Simulation summary

According to hybrid DFT (HSE06), Pb3ZnSSe3 (Amm2) has a calculated energy gap of 1.0 eV. At the DFT-PBEsol level, Sn3Np (P4/mmm) (+1.5% biaxial strain in the (100) plane) shows a calculated energy gap of 0.0 eV. Measurements on unstrained Sn3Np (phase not stated) find a band gap of 0 eV (metallic, no gap). At the hybrid DFT (HSE06) level, Ir3Pt2Al5 (P4/mmm) (-2% biaxial strain in the (001) plane) shows a calculated energy gap of 0.0 eV. At the WC level, BaGe2 (P6/mmm) shows a calculated energy gap of 0.0 eV. Experiment gives BaGe2 (orthorhombic, Pnma) a band gap of 1.0 eV. According to MN12-SX, Ga5InSb3As3 (Pmm2) has a calculated energy gap of 0.0 eV. At the HSE12+SOC level, stannite Cu2HgGeS4 (I-42m) (+2% biaxial strain in the (100) plane) shows a calculated energy gap of 1.6 eV. In the lab, unstrained Cu2HgGeS4 (high-temperature orthorhombic, Pmn21) shows a band gap of 1.6 eV. At the v2-sregTM level, Al5Ni2Ru3 (P2/m) shows a calculated energy gap of 0.0 eV. According to hybrid DFT (HSE06), SrIr2Si2 (I4/mmm) has a calculated energy gap of 0.0 eV. At the HSEsol+SOC level, Y4CoRhPd (P2/m) shows a calculated energy gap of 0.0 eV. According to hybrid DFT (HSE06), AuAlS2 (I-42d) has a calculated energy gap of 1.9 eV. According to rVV10, CTe2 (Pnma) has a calculated energy gap of 0.4 eV. At the OFR2 level, Sn5Co4Fe (P4/mmm) (on the lattice of FeCo4Ga5) shows a calculated energy gap of 0.0 eV.